First-principles data

Cu₂HgSiSe₂Te₂ (space group Fmm2), (110) surface plane, film 5.9 angstroms in thickness
functional: DFT (r2SCAN)
VBM depth below vacuum: 5.30 eV

ScAl2B3N6 (space group Cm), Zn substituting for Al (site 2 of 2), 1 in 6
functional: DFT (PBEsol)
remark: doubtful: the moment doesn't fit the electron count, so bands are partly filled on this k-mesh
net spin magnetization integrated over the cell: 0.665 Bohr magnetons
largest local spin magnetic moment μ_spin: 0.089 Bohr magnetons

MgPt6Sn (space group P4/mmm), neutral Mg-on-Sn antisite, 32-atom cell, from the pure elements
functional: DFT (PBEsol)
ΔEf: -0.58 eV

HfPt₂S₃Se₃ (space group P3m1), Sb_Se center (site 2 of 3), substitution level 1/12
functional: DFT (PBEsol)
calculated electronic gap between occupied and empty levels: 0.000 eV

CaMg₆Zn₆ (space group P6/mmm), (10-11) surface plane, film 12.6 angstroms in thickness
functional: optB88-vdW
WF: 3.26 eV

Y₆RuIn₂ (space group P-62m), neutral In_Ru center, cell size N_atoms = 54
functional: optB88-vdW
electronic DOS in a window of about ±0.4 eV centered on the Fermi energy: 1.286 states/eV per atom

RbKN4 (space group C2/m), (010) surface, 6.7 Å film
functional: DFT (LDA)
electronic DOS in a window of about ±0.2 eV centered on the Fermi energy: 0.670 states/eV per atom

germanium(IV) nitride (space group I-43d)
functional: hybrid DFT (HSE06)
ρ: 5.811 g cm⁻³
nearest-neighbor distance averaged over all atoms: 1.841 angstrom
lattice parameter a: 6.790 angstrom
mean bond length at the Ge site for 8-fold coordination: 2.508 angstrom
measured: Ge3N4 (phase not stated): density 5.25 g/cm³ (300 K)

BaRuSbO₆ (space group P312), neutral Baᵢ center, cell size N_atoms = 27
functional: B3PW91
calculated electronic gap between occupied and empty levels: 1.644 eV
net spin magnetization integrated over the cell: 7 Bohr magnetons
largest local spin magnetic moment μ_spin: 2.054 Bohr magnetons

cadmium diarsenide (space group I4₁22), In_As center, substitution level 1/16
functional: SCAN+rVV10
calculated electronic gap between occupied and empty levels: 0.000 eV

InAl2N3 (space group Imm2)
functional: TM
formation energy: -0.93 eV/atom

CuCdGaS₃ (space group Cm), P_S center (next to 2 Cd, 1 Cu and 1 Ga), substitution level 1/18
functional: hybrid DFT (HSE06)
ΔE_sub: 2.17 eV